When Bi substituting for Te in Mg2TeCl2 (R-3m) (1 in 7) is calculated with HSE06+D3(BJ) (remark: doubtful: a missing or small moment may come from starting with too little spin, or none), the computed widest gap near the Fermi level is 1.297 eV, the net spin moment of the cell is 0.000 μB and the largest spin moment on one atom is 0.000 μB.

When a (111)-oriented surface of RhIn<sub>2</sub> (Fm-3m) (10.9 Å film) is calculated with DFT-LDA, the work function is 4.36 eV.

We ran GGA-PBEsol on Al₈GaInP₈Sb₂ (#5) and found that its formation energy is -0.40 eV/atom.

When the (010) surface of MgHgZnS3 (Imm2) (6.0 Å film) is calculated with HSEsol, the computed smallest direct gap is 2.560 eV.

When a (001)-oriented surface of LaIrGe<sub>2</sub> (Cmcm) (6.6 Å film) is calculated with r²SCAN, the work function is 3.95 eV.

When the point defect Hg<sub>Cd</sub> in CdZn<sub>4</sub>SeTe<sub>4</sub> (Cm) (1 in 5) is calculated with r²SCAN, the lattice constant a is 7.503 Å, the lattice constant b is 21.55 Å, the lattice constant c is 4.326 Å, the mean distance from the doped site to its 4 nearest neighbours is 2.759 Å and the change in volume per atom is 0.050 %.

We ran DFT-LDA on a neutral Sn-on-Cu antisite in Ag2CuSnTe4 (I-42m) (32-atom cell, from the pure elements) (remark: doubtful: it includes the strain energy of another functional's geometry) and found that its formation energy is -0.04 eV.

We ran GGA-PBEsol on Ti<sub>3</sub>Co<sub>2</sub>Cu (P-3m1) and found that its elastic constant C13 is 133.7 GPa, its elastic constant C33 is 253.6 GPa, its elastic constant C44 is 42.54 GPa, its largest spin moment on one atom is 0.517 μB, its Poisson's ratio (Hill average) is 0.376 and its longitudinal speed of sound in a polycrystal is 5.868 km/s.

We ran PET-OMAD-S (machine-learned potential) on the neutral point defect v<sub>Ga</sub> (5-fold site) in Ca<sub>2</sub>Cu<sub>4</sub>ZnGa<sub>3</sub> (P-4m2) (30-atom cell, from the pure elements) and found that its formation energy is 1.61 eV.

When a (110)-oriented surface of CaYCu<sub>2</sub>Ga<sub>4</sub> (Amm2) (8.9 Å film) is calculated with HSE, the work function is 3.25 eV.

When a neutral H interstitial in Ca2Pt4GaSi3 (P-4m2) (40-atom cell) is calculated with r²SCAN, the largest shift of a host atom is 0.173 Å.

When Ni substituting for Ru (next to 6 Ru and 8 Zr) in Zr2Ru3In (P4/mmm) (1 in 12) is calculated with GGA-PBEsol, the substitution energy is 0.41 eV.

When a neutral N vacancy (3-fold site) in BSiPN4 (R3) (56-atom cell) is calculated with r²SCAN (remark: doubtful), the computed widest gap near the Fermi level is 1.584 eV.

We ran r²SCAN on TaW3Co6 (P1) and found that its mean distance from W to its 8 nearest neighbours is 2.563 Å.

We ran r²SCAN on a (110)-oriented surface of Fe<sub>3</sub>PtNi<sub>2</sub> (P4/mmm) (5.5 Å film) and found that its work function is 4.75 eV.

When Ca<sub>2</sub>Co<sub>2</sub>SiN (Immm) is calculated with r²SCAN, the density of states within about 0.4 eV of the Fermi level is 0.486 states/eV per atom.